PdSiSe$_{3}$ (110) (space group P42$_{1}$2), slab: large by the study of adsorption in HSE06+D4 (starting from r²SCAN's structures) → adsorption energy of CO by HSE06+D4 -0.84 eV
Hf2Ti5Al13 (space group P4/mmm), (115) surface by DFT-r2SCAN → work function 4.39 eV
Bi5Se8 (space group R-3m), (0001) surface by r²SCAN+rVV10 → work function 5.78 eV
CaPbMgWO$_{6}$ (space group P2$_{1}$) by DFT-HSE06 → calculated band gap 3.77 eV
cubic perovskite SrTaO$_{3}$ (space group Pm$\bar{3}$m) by r²SCAN+rVV10 → formation energy -3.18 eV per atom
HfNi$_{8}$InGa$_{6}$ (space group Pm$\bar{3}$m) by r²SCAN+rVV10 → volume 12.7 Å³ per atom
PtHg$_{2}$ (111) (space group P4/mmm) by DFT-r2SCAN → work function 4.50 eV
CaTeF$_{6}$ (space group Fm$\bar{3}$m) by r²SCAN, harmonic → lowest optical phonon at Γ (negative if imaginary) by r2SCAN -20 cm⁻¹, highest phonon at Γ without the LO shift by r2SCAN 577 cm⁻¹, lowest phonon among the waves that double the cell (negative if imaginary) by r2SCAN -102 cm⁻¹, most imaginary phonon (negative, or 0 if there is none) by r2SCAN -102 cm⁻¹, top of the phonon spectrum by r2SCAN 580 cm⁻¹
Mn5As4 (space group Cmc21), (010) surface by DFT-r2SCAN → surface energy 0.81 J/m²
CsGeSe$_{2}$ (space group C2/m) by r²SCAN+rVV10, without spin-orbit coupling, over all directions → electron effective mass 0.72 electron masses
Cs$_{6}$InGaNb$_{8}$W$_{8}$O$_{48}$ (space group P1) by r²SCAN+U → volume 15.8 Å³ per atom
MgZr$_{2}$N$_{3}$ (space group Pnma) by DFT-r2SCAN → bulk modulus 230 GPa